DFT results

A Ga atom (bonded to 4 O; 2.53 Å from the defect) at an O vacancy holding two H (charge +2; as one H on metal and a hydroxyl; the missing O was bonded to 2 Ga and 2 Zn; nearest metals Ga at 1.9 Å, Zn at 1.9 Å, Ga at 2.4 Å, Zn at 2.5 Å and Zn at 3.3 Å) in gallium zinc oxide (amorphous, 2 Ga per 1 Zn) was studied in r²SCAN (remark: not checked against measurements; a learned potential made the glass; without the cell's charged background, about 0.2 eV higher per unit of positive charge; with the core hole its sign may differ), where its initial-state Ga 1s core-level shift (CLS) from the mean Ga binding energy in the defect-free film equals 0.48 eV and its initial-state gallium 1s core-electron binding energy minus that of the same atom without the defect equals 0.17 eV.

A Ga atom (bonded to 4 O; 3.26 Å from the defect) at interstitial H (charge +1; as a hydroxyl; nearest metals Zn at 2.4 Å, Ga at 2.6 Å, In at 2.7 Å, Ga at 2.9 Å and Ga at 3.3 Å) in amorphous 1:4:1 indium-gallium-zinc oxide was studied in r²SCAN (remark: not checked against measurements; a learned potential made the glass; without the cell's charged background, about 0.2 eV higher per unit of positive charge; with the core hole its sign may differ), where its initial-state Ga 1s core-level shift (CLS) from the mean Ga binding energy in the defect-free film equals -0.01 eV and its initial-state gallium 1s core-electron binding energy minus that of the same atom without the defect equals -0.06 eV.

A Ga atom (with a share of the trapped electrons; neighbours O at 1.88, 1.96 and 2.01 Å; nearest metal Ga at 2.50 Å; 3.27 Å from the defect) at interstitial H (charge -1; as a hydroxyl; nearest metals Ga at 2.4 Å, Ga at 2.4 Å, Ga at 2.5 Å, Ga at 3.0 Å and Ga at 3.2 Å) in amorphous Ga2O3 was studied in r²SCAN (remark: not checked against measurements; a learned potential made the glass; metals trap two of the electrons; without the cell's charged background, about 0.2 eV higher per unit of positive charge; with the core hole its sign may differ), where its initial-state Ga 1s core-level shift (CLS) from the mean Ga binding energy in the defect-free film equals -0.22 eV and its initial-state gallium 1s core-electron binding energy minus that of the same atom without the defect equals -0.38 eV.

Within r²SCAN, a Ga atom (bonded to 4 O; 2.84 Å from the defect) at an O vacancy with two H 4.2 and 7.2 Å away (charge +2; as one H on metal and a hydroxyl; the missing O was bonded to 3 Ga; the metals nearest to the vacant site are Ga at 1.9 Å, Ga at 2.2 Å, Ga at 2.3 Å, Ga at 3.0 Å and Ga at 3.0 Å) in indium gallium oxide (amorphous, 1 In per 5 Ga) (remark: not checked against measurements; a learned potential made the glass; without the cell's charged background, about 0.2 eV higher per unit of positive charge; with the core hole its sign may differ) is found to have an initial-state Ga 1s core-level shift (CLS) from the mean Ga binding energy in the defect-free film of -0.11 eV and an initial-state gallium 1s core-electron binding energy minus that of the same atom without the defect of -0.18 eV.